Simulation summary

Calculations on BiCrGeO₆ (space group #102) with r²SCAN+U yield a mean phonon frequency (Bi) of 162 cm-1, a mean phonon frequency (Cr) of 315 cm-1, a mean phonon frequency (Ge) of 263 cm-1 and a mean phonon frequency (O) of 466 cm-1.
With r²SCAN+rVV10, we obtain for BiScTe₃ (space group #160) a mean phonon frequency (Bi) of 74 cm-1, a mean phonon frequency (Sc) of 178 cm-1 and a mean phonon frequency (Te) of 96 cm-1.
With r²SCAN, we obtain for orthopyroxene magnesium metagermanate a mean phonon frequency (Mg) of 321 cm-1, a mean phonon frequency (Ge) of 302 cm-1 and a mean phonon frequency (O) of 487 cm-1.
Calculations on MnIn₂SnO₆ (space group #146) with r²SCAN+U yield a mean phonon frequency (Mn) of 190 cm-1, a mean phonon frequency (In) of 172 cm-1, a mean phonon frequency (Sn) of 210 cm-1 and a mean phonon frequency (O) of 429 cm-1.
Calculations on ThCl4 (space group I41/a) with r²SCAN+rVV10 yield a mean phonon frequency (Th) of 100 cm-1 and a mean phonon frequency (Cl) of 179 cm-1.
With r²SCAN, we obtain for Na₂GdCl₅ (space group #62) a mean phonon frequency (Na) of 104 cm-1, a mean phonon frequency (Gd) of 110 cm-1 and a mean phonon frequency (Cl) of 155 cm-1.
With r²SCAN, we obtain for YAu₂Si₂ (space group #139) a mean phonon frequency (Y) of 114 cm-1, a mean phonon frequency (Au) of 75 cm-1 and a mean phonon frequency (Si) of 290 cm-1.
Calculations on AgMoO₃F (space group #11) with r²SCAN yield a mean phonon frequency (Ag) of 89 cm-1, a mean phonon frequency (Mo) of 275 cm-1, a mean phonon frequency (O) of 430 cm-1 and a mean phonon frequency (F) of 267 cm-1.
With r²SCAN+rVV10, we obtain for Cs₂Hg₃Ge₂S₈ (space group #2) a mean phonon frequency (Cs) of 51 cm-1, a mean phonon frequency (Hg) of 65 cm-1, a mean phonon frequency (Ge) of 208 cm-1 and a mean phonon frequency (S) of 233 cm-1.
With r²SCAN+rVV10, we obtain for layered monoclinic germanium disulphide a mean phonon frequency (Ge) of 210 cm-1 and a mean phonon frequency (S) of 250 cm-1.
With r²SCAN, we obtain for Mg₅Al₇O₁₆ (space group #10) a mean phonon frequency of 443 cm-1, a Debye temperature of the mean phonon frequency of 849 K, a widest phonon gap of 12 cm-1, a zero point energy of 82.3 meV/atom and an isochoric specific heat at 298 K of 0.847 J/(g K).
Calculations on Ta₂C (ditantalum carbide) (space group #62) with r²SCAN yield a mean phonon frequency (Ta) of 161 cm-1 and a mean phonon frequency (C) of 647 cm-1.